Task: estimate the SCAN result for orthorhombic HfTiN (Cmmm) (-1.5% uniaxial strain along [100], other dimensions held).
Answer: calculated bandgap 0.00 eV

Q: What does HSE06+D3(BJ) give for monoclinic Rb2K2Se3S3 (Cm)?
A: The calculated bandgap is 1.80 eV.